Simulation summary

With r2SCAN+rVV10, we obtain for Fm-3m NdN(100) on I-42d CuGaS2(101), fit 2 an ideal work of separation (W_sep) of 1.05 J m⁻², a minimum atom–atom distance between film and substrate of 1.88 Å and an interfacial dipole of -1.48 eV.
Calculations on BaCdPF in P4/nmm with HSE06 with spin-orbit coupling where it matters, averaged at 300 K, over all directions yield a HSE06 mean hole effective mass m_h* of 0.76 m₀.
With r2SCAN+rVV10, we obtain for anti-bixbyite Mg₃P₂(110) grown on tetragonal BaTe₂(112) an ideal work of separation (W_sep) of 0.692 J m⁻², a minimum atom–atom distance between film and substrate of 2.53 Å and an interfacial dipole of 0.413 eV.
With HSE06+SOC, we obtain for GaAs/Al0.6875Ga0.3125As0.6875P0.3125 on GaAs(001) an electron barrier from GaAs into Al₀.₆₈₇₅Ga₀.₃₁₂₅As₀.₆₈₇₅P₀.₃₁₂₅ of 0.102 eV, a hole barrier from GaAs into Al₀.₆₈₇₅Ga₀.₃₁₂₅As₀.₆₈₇₅P₀.₃₁₂₅ of 0.494 eV, a computed energy gap of GaAs of 1.30 eV and a computed energy gap of Al₀.₆₈₇₅Ga₀.₃₁₂₅As₀.₆₈₇₅P₀.₃₁₂₅ of 1.90 eV.
With r2SCAN+rVV10, we obtain for Fm-3m TiN(100) on Fd-3m CoAl2O4(100) a minimum atom–atom distance between film and substrate of 1.83 Å and an interfacial dipole of -2.27 eV.
With r2SCAN+rVV10, we obtain for cubic NbN(100) grown on β-Mn-type Mo₃Al₂C(100) an ideal work of separation (W_sep) of 3.56 J m⁻², a minimum atom–atom distance between film and substrate of 2.13 Å and a work function of NbN minus that of Mo₃Al₂C of -0.934 eV.
Calculations on a hexagonal Mo₂GaC(0001)/hexagonal SrAgP(101̄0) stack with r2SCAN+rVV10 with HSE06 band edges (remark: this method failed a lab check: a barrier's change between two metals on one substrate) yield a Schottky barrier Φ_n of 0.936 eV and a Schottky barrier Φ_p of 0.00704 eV.
Calculations on R-3m MgB9N(01-15) on I-42d CuGaSe2(103) with r2SCAN+rVV10 with HSE06 band edges yield a hole barrier from MgB₉N into CuGaSe₂ of 0.0749 eV and an electron barrier from CuGaSe₂ into MgB₉N of 1.06 eV.
Calculations on rhombohedral RhF₃(011̄2) grown on λ-LaBO₃(101) with r2SCAN+rVV10 yield an ideal work of separation (W_sep) of 1.47 J m⁻², a minimum atom–atom distance between film and substrate of 2.02 Å and an interfacial dipole of 3.00 eV.
With r2SCAN+rVV10 with HSE06 band edges, we obtain for orthorhombic Ge₂ON₂(110) on a rhombohedral Al₂O₃(112̄3) substrate, fit 2 a hole barrier from Ge₂ON₂ into Al₂O₃ of 0.822 eV and an electron barrier from Al₂O₃ into Ge₂ON₂ of -2.92 eV.
With r2SCAN+rVV10 with HSE06 band edges, we obtain for rhombohedral GeSb₂Te₄(0001) on a cubic CuCl(110) substrate a hole barrier from GeSb₂Te₄ into CuCl of 0.708 eV and an electron barrier from CuCl into GeSb₂Te₄ of -1.43 eV.
Calculations on cubic BeS(100) grown on tetragonal BaTe₃(001) with r2SCAN+rVV10 yield an ideal work of separation (W_sep) of 0.762 J m⁻², a minimum atom–atom distance between film and substrate of 2.43 Å and an interfacial dipole of 1.35 eV.
With r2SCAN+rVV10, we obtain for Ge3 Se1 Te2 in P3m1 a calculated density of 5.96 g cm⁻³, a signed distance to the hull of all other phases (positive above) of 45 meV atom⁻¹ and an E_coh of 3.40 eV per atom.
With r2SCAN+rVV10, we obtain for Fm-3m Na2Se(111) on R-3c Al2O3(0001) an ideal work of separation (W_sep) of 1.82 J m⁻², a minimum atom–atom distance between film and substrate of 2.32 Å and an interfacial dipole of -2.54 eV.
Calculations on cubic PbTe(100) grown on rhombohedral LaAlO₃(011̄2) with r2SCAN+rVV10 yield an ideal work of separation (W_sep) of 0.813 J m⁻², a minimum atom–atom distance between film and substrate of 2.20 Å and an interfacial dipole of 1.51 eV.
With r2SCAN+rVV10, we obtain for orthorhombic Cu₃Sn(100) grown on rhombohedral InBO₃(101̄1) a minimum atom–atom distance between film and substrate of 2.01 Å and an interfacial dipole of 0.0797 eV.